Calculated properties

When ordered Ga$_{0.5}$Al$_{0.5}$N (P3m1) (P3m1 order with 12% unlike pairs) is calculated with GGA-PBEsol (remark: doubtful: it includes the strain energy of another functional's geometry), the energy per atom referenced to the P3m1-ordered phase with 25% unlike pairs is -0.692 meV/atom. We ran HSE06@PBE on Mo4S5Se3 (P3m1) and found that its computed lowest direct bandgap is 1.179 eV. When ZrTiSe4 (P-4m2) (at 1 GPa) is calculated with GGA-PBEsol, the length of lattice vector a is 4.486 Å, the cell length c is 6.481 Å, the calculated density is 5.794 g/cm3, the ⟨d$_{NN}$⟩ is 2.608 Å, the shortest Ti–neighbor distance in the first coordination shell is 2.577 Å and the maximum first-shell bond length around titanium is 2.577 Å. When ordered PtSi$_{0.25}$Ge$_{0.75}$ (Pm) (+2% biaxial strain in the (001) plane) is calculated with GGA-PBEsol, the average volume per atom is 16.2 A^3/atom. When ordered Sn$_{0.5}$Ge$_{0.25}$Si$_{0.25}$O$_{2}$ (Cmmm) (+3% biaxial strain in the (001) plane) is calculated with MACE-MPA-0 (machine-learned potential), the strain energy per atom is 18.01 meV/atom and the direction-averaged in-plane stress σ$_{ip}$ (positive for tension) is 8.445 GPa. We ran GGA-PBEsol on ThSbTe (P4/nmm) (+1.5% biaxial strain in the (001) plane) and found that its average volume per atom is 29.4 A^3/atom. We ran RPBE on LaAu$_{3}$GeAl (P2/m) and found that its near-Fermi-level density of states (DOS, window half-width ≈ 0.2 eV) is 0.405 states/eV per atom. When silicon carbide (P$\bar{3}$m1) is calculated with GGA-PBEsol, the near-Fermi-level density of states (DOS, window half-width ≈ 0.4 eV) is 0.219 states/eV per atom. When Fe$_{4}$C (Pm$\bar{3}$m) (spins ferromagnetic) is calculated with LDA, the formation energy per atom is 0.07 eV per atom. We ran GGA-PBE on ordered Cd$_{0.2}$Zn$_{0.8}$Se (I$\bar{4}$m2) (-1% uniaxial strain along [001]) and found that its ⟨ε$_{⊥}$⟩ is 0.380 %. We ran GGA-PBE on an atomically thin sheet of scandium(III) telluride and found that its hole eff. mass (directional harmonic avg.) is 0.173 m_0. We ran GGA-PBEsol on cadmium metaarsenate (P$\bar{3}$1m) (+1% biaxial strain in the (0001) plane) and found that its lowest optical phonon frequency at Γ (imaginary shown as negative) is 130.0 cm⁻¹, its average high-frequency dielectric constant is 4.270, its zero-frequency electronic refractive index (directional average) is 2.066 and its linear birefringence (e-ray index minus o-ray index) is -0.176. When hafnium mononitride (P$\bar{6}$m2) is calculated with optB88-vdW, the N(E$_{F}$) is 0.900 states/eV per atom and the mean Fermi speed is 3.129 10⁵ m/s. We ran HSE06@PBE on cubic double perovskite Ba$_{2}$CaMoO$_{6}$ (+3% biaxial strain in the (001) plane, other dimensions held) and found that its computed bandgap energy is 3.73 eV. We ran PBE+U on PdMnBO₄ (Pnma) and found that its average volume per atom is 13.7 A^3/atom. We ran GGA-PBEsol on TiWAlC (P$\bar{6}$m2) (at 8 GPa) and found that its average volume per atom is 12.7 A^3/atom.